First-principles data

PBEsol on HSE06 geometries gives a defect pair of a boron-for-gallium substitution and a beryllium-for-gallium substitution (B_Ga–Be_Ga) in GaN (charge 0, spin 1/2, about Cs symmetry, nucleus: Ga with 4 N at 1.92 to 2.01 Å, 2.01 Å from the atom with the most spin, mean of 2 alike) a quadrupole coupling eQVzz/h of ⁶⁹Ga of 17.9 MHz and a net spin on the atom (in its Voronoi cell) of -0.004 electrons. DD-PBE0 on HSE06 geometries predicts that a titanium-for-gallium substitution (Ti_Ga) in beta-Ga₂O₃ (charge 0, spin 1/2, on the Ga site with 6 O at a mean 2.00 Å, about Cs symmetry, nucleus: Ga with 4 O at 1.83 to 1.87 Å, 3.32 Å from the atom with the most spin) has a quadrupole coupling eQVzz/h of ⁶⁹Ga of 15.8 MHz and a net spin on the atom (in its Voronoi cell) of 0.000 electrons.